crystal, case, functional, remark, stable charge across the gap of amorphous Si3N4 [e]
N dangling bond (backed by two Si) with added H near the interface of SiO2 on Si3N4, "depth in a-Si3N4 = 4.4 Å, relative to interface 1", r2SCAN, one site in one model; shallow levels aren't counted; a lower structure may be missing, 0.00